Calculated properties

Compound & Space group & Case & Functional & Ionization potential (IP) [eV] \\
\hline
NaH$_{3}$O$_{2}$ & Pbca & 2D sheet, 2-layer slab & HISS & 7.30 \\
WSTe & - & In$_{W}$ (6-fold site) in a sheet, sublattice concentration 1/12 & r2SCAN & 4.98 \\
LiRhS2 & P-3m1 & (10-10) surface, 6.2 Å film & r2SCAN & 5.82 \\
scheelite-type ZrGeO$_{4}$ & - & (101) facet, 8.8 Å thick & LDA & 6.24 \\
Rh2O3(II)-type Ga$_{2}$O$_{3}$ & - & (100) facet, 3.7 Å thick & PBEsol & 6.67 \\
Li$_{2}$YO$_{6}$I & R-3 & (11-20) facet, 7.7 Å thick & HSE06 & 7.31 \\
michenerite (PdBiTe) & - & (001) facet, 6.6 Å thick & r²SCAN+SOC & 4.69 \\
Sr$_{2}$SnS$_{3}$ & C2/c & (001) facet, 15.9 Å thick & HSE06 & 3.88 \\